DFT results

transition-state theory on PBE0-D3(BJ) predicts that the gas-phase reaction Ti(C5Me5)(OMe)3 + NH3 → Ti(C5Me5)(NH2)(OMe)2 + MeOH (remark: not checked against measurements; the saddle lies below the separated products; the barrier from the reactants' complex may be much higher) has a log10 of the pseudo-first-order rate coefficient (s⁻¹) at 200 °C under 100 Pa of the co-reactant of -5.1, a log10 of the pseudo-first-order rate coefficient (s⁻¹) at 300 °C under 100 Pa of the co-reactant of -3.9 and a log10 of the pseudo-first-order rate coefficient (s⁻¹) at 400 °C under 100 Pa of the co-reactant of -2.9.